DFT results

* substitutional silicon on an tantalum site in a-Ta50C25N25, mean over sites: r2SCAN (remark: not checked against measurements; a learned potential made the glass; some hops don't start from their lowest state; sites were chosen for an easy hop of the host's atom) energy barrier for hopping into an adjacent Ta vacancy 0.31 eV
* Sr + Cd system (two neutral atoms in free space), lowest electronic state found, head-on collision, by centre-of-mass energy: scalar-relativistic LDA (remark: not checked against measurements) distance of closest approach at 1000 eV 0.682 Å, distance of closest approach at 3000 eV 0.480 Å
* H-free a-SiO_xC_y with 9 at.% C (cell composition Si42C10O64), reaction Si-O + HCl → Si-Cl + H-O of one molecule with one Si-O bond, at one 1.67 Å bond picked as typical, with the attacked Si bonded to 3 O and 1 C, and the leaving O to 2 Si at an angle of 131° to the bond: PBE0-D3(BJ) on r2SCAN+rVV10 geometries (remark: the same calculation in r2SCAN+rVV10 missed its lab check on reaction energies; the glass is a bond-switching model) E(product) − E(empty glass) − E(free molecule) 0.16 eV
* amorphous InGaZnO4 quenched at 270 K/ps, In atom (bonded to 5 O; to 6 O without the defect; 3.95 Å from the defect) at an O vacancy (charge 0; the missing O was bonded to 2 In and 1 Ga; nearest metals Ga at 1.1 Å, In at 2.0 Å, In at 3.0 Å, Zn at 3.2 Å and In at 3.6 Å): LAK on r2SCAN geometries (remark: such values missed their lab check, which had only other elements; a learned potential made the glass; includes a lasting rearrangement of the glass) ¹¹⁵In quadrupolar coupling constant C_Q -330 MHz
* a free-standing (110) film of 8 cation layers cut from monoclinic (P21/c) ZrO2, with 1 H2O taken up on each face per 39 Å² cell: r2SCAN+rVV10 (remark: not checked against measurements) ΔE vs. bulk m-phase (P21/c) and free H2O at 0 K 274.0 meV per cation
* RhCl(CO)2* → Rh(CO)2* + Cl* on Rh(111) precovered with 6.0 Cl/nm², 1.01 nm² cell: harmonic transition-state theory on optB88-vdW//rev-vdW-DF2 (remark: the same calculation in rev-vdW-DF2 missed its lab check on clean surfaces' barriers; any barrier to entering the layer is left out; no saddle, and the path may rise further; may be too fast, as any rise to the separated fragments isn't counted) log10 of the reactive sticking coefficient at 300 °C, neglecting site blocking by the layer -3.7
* F-terminated Si0.5Ge0.5(100)-(2×1) surface with one F per dimer atom, etch step (*Ge)(*Si)SiF2 + F(g) → (*Si)SiF3 + *Ge• (F• breaking the Si-Ge back bond, from the Si side; once the site has reacted with 1 F2), at a site where one Si atom starts bonded to F at 1.59, F at 1.59, Si at 2.34, Ge at 2.38 Å, 1.22 nm² cell: r2SCAN+rVV10 (remark: its electronic state is in doubt; one random arrangement of the alloy) Si-F distance of the newly formed bond in the product 1.59 Å
* Si-terminated CoSi2(111) with one Co atom 0.7 Å below the surface replaced by Ir: rev-vdW-DF2 (remark: this method missed its lab check on pure metals; the thin clean slab is slightly more stable with its upper planes slid) Ir_Co defect formation energy (μ_Ir from solid Ir, μ_Co from ferromagnetic bulk Co) -0.21 eV, E_segr from a like site at 3.8 Å depth to this site (negative if exothermic) -0.39 eV
* Si(100)-(2×1), with one H on each dimer atom, etch step H2O2(g) → H2O (near the surface, with no covalent bond to it) + O (on its neighbour Si), with the surface's Si-Si parted (the first reaction of H2O2 near the C-Si dimer bond of (*Si)2(*SiH)CH; C in place of the reacting Si atom), 1.18 nm² cell: r2SCAN+rVV10 (remark: this method missed its lab check on barriers; another bond may react more easily) reaction barrier with respect to the adsorbed reactant 0.56 eV, ETS relative to the separated reactants 0.17 eV, transition-state energy relative to the final state, ETS − EFS 2.37 eV, effective barrier, defined as the largest rise from any state to a later state 0.56 eV
* reaction 3 MoO2F2(g) + 4 CH3CH2OH(g) → Mo(s) + 2 MoOF3(g) + 8 CO(g) + 12 H2(g): r2SCAN+rVV10//rev-vdW-DF2 (remark: this method missed its lab check, putting depositions too far uphill) reaction energy without zero-point or thermal corrections 17.95 eV, reaction Gibbs energy at 200 °C with all gaseous species at partial pressures of 1 bar 5.44 eV, reaction Gibbs energy at 300 °C with all gaseous species at partial pressures of 1 bar 3.42 eV, reaction Gibbs energy at 400 °C with all gaseous species at partial pressures of 1 bar 1.38 eV
* 6-atom Sb nucleus on a substrate-free MoS2 monolayer with one S vacancy for every 16 top S sites, unreacted with the surface: HSE06+D3(BJ)//r2SCAN+rVV10 (remark: the same calculation in r2SCAN+rVV10 missed its lab check; only one of the forms has an atom in the vacancy; the flat form isn't level) energy of the heaped or upright form less the flat-lying form -4.36 eV
* regular C-C bond with added 2 F near the interface of SiO2 on the polar faces of 4H-SiC (model 4), 1.1 Å into the 4H-SiC from interface 1, the Si face, (0001), of 4H-SiC against SiO2: r2SCAN (remark: one site in one model; the defect moves or rebonds away from this site; not checked against measurements) energy released on binding 2 free F atoms at constant charge +2 5.29 eV, energy released on binding 2 free F atoms at constant charge 0 5.19 eV, binding energy (positive if bound) relative to 2 free F atoms (Fermi level at the VBM of 4H-SiC) 5.19 eV, binding energy (positive if bound) relative to 2 free F atoms (Fermi level at mid-gap of 4H-SiC) 5.19 eV
* amorphous 3:1:1 indium-gallium-zinc oxide, O atom (neighbours Zn at 1.97 Å (which has 4 O), In at 2.14 Å (6 O), In at 2.31 Å (6 O), In at 2.51 Å (6 O)), defect-free, quenched sample 1, 1 eV broadening, energy scale calibrated to ZnO's measured peak: r2SCAN with a full core hole (remark: such values missed their lab check; a learned potential made the glass) oxygen K-edge XAS onset (0.25 Mb cross-section threshold) 531.02 eV, O K-edge absorption centroid position in the 528–548 eV window 538.11 eV, O K-edge NEXAFS peak position (1st of 2) 533.4 eV, O K-edge NEXAFS peak energy (2nd peak out of 2) 538.9 eV
* (Ga, Ta) co-doped SrTiO3 perovskite (1 Ga and 1 Ta on Ti sites per 4 f.u.), lowest arrangement found, stress-free, space group P4, pseudocubic axes a ≤ b ≤ c, single domain at 0 K and fixed strain: r2SCAN+rVV10 with PBEsol's Born charges and ε∞ (remark: this method missed its lab check; functionals disagree on whether it's polar; the cell is polar, so this may be a frozen ferroelectric's response; omits the quantum motion that keeps real SrTiO3 non-polar) dielectric constant along b between fields of ±1 MV/cm 71.9, induced polarisation along the b axis at 1 MV/cm 6.28 μC cm⁻², stored energy density ∫E dP from 0 to 1 MV/cm along b 3.04 J/cm³
* He + La system (two neutral atoms in free space), lowest electronic state found, positive if the La end is positive: scalar-relativistic r2SCAN μ at 1.4 Å separation 1.24 D, μ at 1.5 Å separation 0.93 D, μ at 1.6 Å separation 0.65 D, μ at 1.8 Å separation 0.13 D, μ at 2 Å separation -0.26 D, μ at 2.2 Å separation -0.52 D
* gas-phase ion-pair dissociation e⁻ + SiF2(NCO) → SiF(NCO)⁺ + F⁻ + e⁻: r2SCAN-D4//ωB97X-D3(BJ) (remark: not checked against measurements) thermochemical onset at 0 K 11.15 eV
* free-standing single layer of 1T-HfSe2 with one adsorbed selenium atom: r2SCAN+rVV10 (remark: the carrier is lower when delocalised; one charge is never the lowest in HSE06 (negative U); such values missed their lab check) trap level Et − Ev (0/1−) 1.45 eV, trap depth Ec − Et (0/1−) -0.50 eV, (0/-1) charge transition level relative to the vacuum level -4.45 eV, trap level Et − Ev (1−/2−) 0.91 eV, trap depth Ec − Et (1−/2−) 0.04 eV, (-1/-2) charge transition level relative to the vacuum level -4.99 eV
* gaseous MnMe(CO), name: carbonyl(methyl)manganese: ωB97M-V without VV10//ωB97X-D3(BJ) (remark: a structure keeps a stray imaginary mode) net dipole moment 0.05 D
* amorphous Ga2O3, Ga atom (neighbours O at 1.83, 1.85, 1.86 and 1.87 Å; nearest metal Ga at 3.09 Å; 4.55 Å from the defect) at an O vacancy (charge +1; the missing O was bonded to 3 Ga; nearest metals Ga at 1.6 Å, Ga at 1.9 Å, Ga at 2.3 Å, Ga at 3.0 Å and Ga at 3.7 Å): LAK on r2SCAN geometries (remark: a learned potential made the glass; this form is never the stable one in HSE06) l = 0 component of the spin population in the atom's PAW augmentation sphere 0.002 electrons, p-orbital spin population in the atom's PAW sphere 0.003 electrons, atomic d spin population ρd within the PAW radius 0.002 electrons
* bare Cu(111), band of the wag of CH2 bonded to C and S (mixed with the rock of CH3 bonded to C; one mode per cell) at the reacting site after the step EtSH → SEt* + H* (EtSH dissociates at a bond to H), 0.9 nm² cell: PBEsol (remark: not checked against measurements; the product may have lower forms) IIR per cell (E ⊥ surface) 7.8 km/mol
* a single Ir adatom on bare tetragonal W2N(001), of the β-Mo2N type: transition-state theory on r2SCAN+rVV10 with rev-vdW-DF2's prefactor (remark: this method missed its lab check on barriers; the adatom is metastable, as it's lower once it enters or rearranges the surface; the slab's magnetism may be an artefact; the surface is metastable, as it has a lower form) hopping rate per path in the second easiest direction at 25 °C 1.7e-13 s⁻¹, hopping rate per path in the second easiest direction at 100 °C 1.6e-08 s⁻¹, hopping rate per path in the second easiest direction at 250 °C 0.0072 s⁻¹, hopping rate per path in the second easiest direction at 400 °C 10 s⁻¹
* adsorbate-free Ir(111), reacted TiI4 (split into I2Ti (on Ir) and 2 × I (on Ir)), coverage 0.98 per nm²: r2SCAN on r2SCAN+rVV10 geometries (remark: other products may be lower) electron work function (EWF) with adsorbate 4.41 eV
* IrAl (Pm-3m), S migration by the interstitial mechanism, at the highest saddle for diffusion in three dimensions, S next to 4 Al and 2 Ir: r2SCAN (remark: the real crystal is probably full of vacancies, unlike this ideal one) closest S-Al contact 2.06 Å, closest S-Ir contact 2.11 Å, d(S–nearest ideal Ir site) 1.59 Å, sulfur hopping distance 1.75 Å
* SiMe3(NMe2) adsorbed on bare α-Al2O3(0001), coverage 0.73 per nm², intact: RPA+rSE@PBEsol//r2SCAN+rVV10 (remark: not checked against measurements) ΔE_ads (negative means binding) -2.30 eV
* WSi2 (I4/mmm), Pt on Si's site: r2SCAN + defect scattering theory (remark: not checked against measurements; only the initial slope, as a whole at.% may add far less; may not be converged with the cell's size) Δρ0,avg/c in the dilute limit 164 μΩ cm per at.%, a-axis residual resistivity per atomic percent in the dilute limit 192 μΩ cm per at.%, c-axis residual resistivity per atomic percent in the dilute limit 109 μΩ cm per at.%
* Si(001) covered by nitrided SiO2, Si dangling bond (backed by three Si, a centre of the Pb family) near the interface, 1.0 Å into the Si from interface 1, total charge 0, reaction: Si• + H2 → Si-H + H: HSE06 (remark: one path at one site in one model; the released atom ends up bonded, not free; this method missed its lab check) initial-state energy on the reaction path, measured from the bare neutral dangling bond and isolated H2 0.79 eV, saddle-point energy relative to the neutral dangling bond and H2 at infinite separation 1.09 eV, final-state energy relative to the isolated neutral dangling bond and gas-phase H2 0.81 eV, ΔE(∞), reactants and products each at infinite separation 1.30 eV
* ZnS (F-43m), antiphase boundary on (110), after sliding sideways from the ideal structure, under 2% compressive biaxial strain in the plane: LDA on r2SCAN geometries (remark: not checked against measurements) fault energy per unit area 2500 mJ/m²
* YAl3N4 (Cm), Ni_{i} center, an ordered alloy: r2SCAN (remark: a lower state may be missing) Ni local moment for q = +1 (PAW sphere) 0.83 μ_B
* amorphous oxide of In and Ga in the atomic ratio 3:1, O atom (of a hydroxyl; neighbours In at 2.10 Å (which has 4 O), In at 2.21 Å (6 O); H at 0.983 Å; 0.98 Å from the defect) at interstitial H (charge -1; as a hydroxyl; nearest metals In at 2.6 Å, In at 2.8 Å, In at 2.8 Å, In at 2.9 Å and Ga at 3.0 Å): HSE06 ΔSCF on r2SCAN geometries (remark: a learned potential made the glass; the structure isn't a minimum in HSE06; it may ionize in a larger cell; metals trap two of the electrons, and in HSE06 such forms are almost never as stable as charge +1; includes a lasting rearrangement of the glass; without the cell's charged background, about 0.2 eV higher per unit of positive charge) oxygen 1s core-level binding energy minus its mean value in the film without defects 0.35 eV
* amorphous SiO2 surface bearing 4.1 OH groups per nm², bis(ethylbenzene)molybdenum adsorbed on a full inhibitor layer of butylphosphonic acid (bound by BuPO3H2 + OH* → PC4H10O3* + H2O; 3.4 per nm²), 1.45 nm² cell: transition-state theory on r2SCAN+rVV10 (remark: not checked against measurements; one patch of a glass that a learned potential made; the slab has a lower form; with estimated vibrations) log₁₀ of the Arrhenius prefactor for desorption of the intact molecule, in s⁻¹, at 250 °C 18.4
* Si-Ge bond breaking by F⁻(aq) in SiGe modeled as a SiH(GeH3)(SiH3)-GeH3 cluster, 3 further explicit waters, etchant at 1 mol/L, associative path: ωB97M-V/SMD//B3LYP-D4 (remark: this method missed its lab check; no saddle was found, so a constrained structure stands in for it) Gibbs free energy of TS2 (Si–Ge bond cleavage) relative to the separated reactants at 25 °C 78.8 kJ mol⁻¹
* HNMe2 adsorbed on aminated monoclinic HfO2(001), with 3.8 bridging NH2 and 3.8 bridging OH per nm², coverage 0.95 per nm², intact: r2SCAN+rVV10 (remark: the surface is metastable, as it has a lower form) E_def(surface) 0.31 eV, E_def(adsorbate) 0.06 eV, interaction energy between the distorted adsorbate and distorted surface -1.26 eV, nonlocal dispersion contribution to the adsorption energy -0.34 eV